DFT results

substitutional Mn on the Si sublattice at the Σ3 (112)[1-10] symmetric tilt boundary in fluorite CoSi2, solute coverage of 0.96 nm⁻² by r²SCAN → shortest manganese-silicon distance 2.40 Å, shortest manganese-cobalt distance 2.40 Å, Bader charge on the manganese solute 0.66 e, segregation-induced normal expansion of the grain boundary, relative to the undecorated boundary 0.00 Å, μ(Mn solute) 3.24 Bohr magnetons